crystal & space group & case & functional & remark & result \\
\hline
Sr$_{3}$MoO$_{6}$ & P2$_{1}$/c, monoclinic & (010) face, terminated by O over O and SrO, from the bulk band edges & r2SCAN meta-GGA & - & electron affinity (EA) 3.28 eV \\
NdCr4Al8 & I4/mmm & (110) surface, ending in 2 Al over 2 Al and 2 Cr and, on the other side, ending in NdCr2 over 2 Al & r2SCAN meta-GGA & - & mean specific surface energy 1.70 J m⁻²; isotropic part of the mean tensile surface stress 0.8 N/m \\
chalcopyrite BeGeP$_{2}$ & - & neutral Ge-site vacancy (V$_{\mathrm{Ge}}$), Ge-rich regime & r2SCAN meta-GGA & ends as P on Ge's site beside a vacancy of P & ΔM$_{tot}$ 0.0 Bohr magnetons \\
BaCu(SeO$_{3}$)$_{2}$ & Pmn2$_{1}$, orthorhombic & - & r2SCAN meta-GGA & - & energy above the hull (EAH) 9 meV/atom; cohesion energy 4.24 eV per atom; ρ$_{calc}$ 4.77 g/cc \\